DFT results

uncovered (0001) face of cobalt, F atom (bonded to 3 Co of the surface; one of 2 alike) of the adsorbed product of the step WF5* → WF4* + F* (earlier: WF6 dissociates at its bond to F), surface concentration Γ = 1.19 nm⁻²
functional: r2SCAN+rVV10
remark: the product may have lower forms
closest F–Co contact distance to the surface: 2.00 Å
largest F(adsorbate)–Co(surface) bond distance: 2.04 Å
height h above the top non-H atom of the adsorbate-free slab: 1.4 Å